Computed values

Crystal; Space group; Case; Method; Remark; Formation energy [eV per atom]
Nb2MnGe; Ama2; -; r²SCAN; doubtful: a missing or small moment may come from starting with too little spin, or none; -0.14
Zn2Sn4CdBeTe8; P-1; -; r²SCAN; doubtful: it includes the strain energy of another functional's geometry; -0.18
Ga2Zn4Ca5Sr; P3m1; -; r²SCAN; -; -0.30
Cu8Ge; I4/mmm; -; r²SCAN; -; 0.01
Cd2Mg2S3Te; R3m; -; MACE-MPA-0 (machine-learned potential); -; -0.87
Sn2TiS6; P-31m; sheet, thickness 1 layer; PET-OMat-S (machine-learned potential); doubtful: it includes the strain energy of another functional's geometry; -0.62
SbS2; C2/m; sheet, thickness 1 layer; r²SCAN+D3(BJ); -; -0.17
Sc5C; R-3m; -; r²SCAN+D3(BJ); doubtful: it includes the strain energy of another functional's geometry; -0.27